We ran r2SCAN meta-GGA on CdSbP (space group I212121) and found that its Debye temperature derived from elastic moduli is 227.7 K.